## Ni₃V₂O₆ (P-1, #2)
r2SCAN+U results
density: 5.68 g/cm³

## LaNi₄Si₁₂ (Im-3, #204), no spin
r2SCAN results
density: 4.50 g/cm³
cohesive energy: 4.82 eV/atom
states at Fermi level: 0.404 per eV per atom

## potassium hexafluoronickelate(IV) (Fm-3m, #225)
r2SCAN+rVV10 results
density: 3.33 g/cm³
cohesive energy: 3.87 eV/atom

## Li₅OsO₆ (C2/m, #12)
r2SCAN results
density: 5.21 g/cm³
energy above competing phases: -84 meV/atom
cohesive energy: 4.61 eV/atom

## ScOs₂B₂ (Fddd, #70), no spin
r2SCAN results
density: 10.81 g/cm³
cohesive energy: 6.98 eV/atom
states at Fermi level: 0.28 per eV per atom

## HfBrCl (P2₁/m, #11)
r2SCAN+rVV10 results
density: 6.96 g/cm³
energy above competing phases: 87 meV/atom
cohesive energy: 4.71 eV/atom

## Cs₃RbBiH (Cmc2₁, #36)
r2SCAN+rVV10 results
density: 4.32 g/cm³
energy above competing phases: 24 meV/atom
cohesive energy: 1.77 eV/atom

## LiYSiO₄ (Cmcm, #63)
r2SCAN results
density: 3.79 g/cm³
energy above competing phases: 65 meV/atom
cohesive energy: 6.31 eV/atom

## alpha-chromium phosphate
r2SCAN+U results
density: 3.43 g/cm³
energy above competing phases: -40 meV/atom

## Ca₂Os₂O₇ (Fd-3m, #227)
r2SCAN results
density: 7.02 g/cm³
cohesive energy: 5.62 eV/atom

## CrIrO4 (Pmmm)
r2SCAN results
density: 8.42 g/cm³
energy above competing phases: 19 meV/atom
cohesive energy: 5.22 eV/atom
states at Fermi level: 0.29 per eV per atom

## Ca2InOsO6 (P21/c)
r2SCAN results
density: 6.53 g/cm³
energy above competing phases: 0 meV/atom
cohesive energy: 5.42 eV/atom

## Mn₂VSbO₆ (R3, #146)
r2SCAN results
density: 5.53 g/cm³
energy above competing phases: 82 meV/atom
cohesive energy: 5.08 eV/atom

## BaFe₂O₂S₂ (C2/m, #12)
r2SCAN results
density: 3.92 g/cm³
cohesive energy: 4.87 eV/atom

## PrZrSb (I4/mmm, #139)
r2SCAN+rVV10 results
density: 7.20 g/cm³
states at Fermi level: 0.771 per eV per atom

## AcBeGa (P63/mmc)
r2SCAN results
density: 7.07 g/cm³
energy above competing phases: 138 meV/atom
cohesive energy: 3.68 eV/atom
states at Fermi level: 0.82 per eV per atom

## NaLiLu2Te4 (R-3m)
r2SCAN+rVV10 results
density: 6.44 g/cm³
energy above competing phases: 4 meV/atom
cohesive energy: 4.21 eV/atom

## CaRu₂Si₂ (I4/mmm, #139)
r2SCAN results
density: 5.88 g/cm³
cohesive energy: 5.59 eV/atom
states at Fermi level: 0.289 per eV per atom

## Hf2SCl2 (R-3m)
r2SCAN+rVV10 results
density: 7.88 g/cm³
energy above competing phases: 135 meV/atom
cohesive energy: 5.51 eV/atom

## CsRbPbI₆ (F-43m, #216)
r2SCAN+rVV10 results
density: 4.99 g/cm³
energy above competing phases: 116 meV/atom
cohesive energy: 2.44 eV/atom
states at Fermi level: 0.30 per eV per atom

## NaBiF6 (Fm-3m)
r2SCAN results
density: 3.69 g/cm³
energy above competing phases: 12 meV/atom
cohesive energy: 3.41 eV/atom

## ThTiF₈ (Pm, #6)
r2SCAN+rVV10 results
density: 4.73 g/cm³
energy above competing phases: 46 meV/atom
cohesive energy: 5.84 eV/atom

## Ti₃Sn (Fm-3m, #225)
r2SCAN results
density: 6.07 g/cm³
cohesive energy: 4.58 eV/atom
states at Fermi level: 0.426 per eV per atom
measured: Ti3Sn (P63/mmc): density = 6 g/cm³

## Cr₂TiVO₈ (Imm2, #44)
r2SCAN+U results
density: 4.64 g/cm³

## GdRuC₂ (Cmcm, #63)
r2SCAN results
density: 8.89 g/cm³
cohesive energy: 6.66 eV/atom
states at Fermi level: 0.47 per eV per atom

## KNiO₂ (P2₁2₁2₁, #19)
r2SCAN+U results
density: 3.64 g/cm³

## ordered SrHf₀.₅Ti₀.₅O₃ (P4/mbm, #127)
r2SCAN results
density: 6.47 g/cm³
energy above competing phases: 13 meV/atom
cohesive energy: 6.71 eV/atom

## LiCa₃VO₅ (C2, #5)
r2SCAN+U results
density: 3.51 g/cm³
energy above competing phases: 89 meV/atom

## Tl₂AgBSe₄ (P-1, #2)
r2SCAN+rVV10 results
density: 6.62 g/cm³
energy above competing phases: 45 meV/atom
cohesive energy: 3.37 eV/atom

## CeRu₂B₂ (Fddd, #70)
PBE results
density: 8.23 g/cm³
energy above competing phases: 1 meV/atom
cohesive energy: 6.60 eV/atom
states at Fermi level: 0.79 per eV per atom

## BaMgSn (P4/nmm, #129)
PBE results
density: 4.63 g/cm³
cohesive energy: 2.78 eV/atom
states at Fermi level: 0.12 per eV per atom

## HfMoC2 (Pnma)
r2SCAN results
density: 10.76 g/cm³
energy above competing phases: 142 meV/atom
cohesive energy: 7.29 eV/atom
states at Fermi level: 0.24 per eV per atom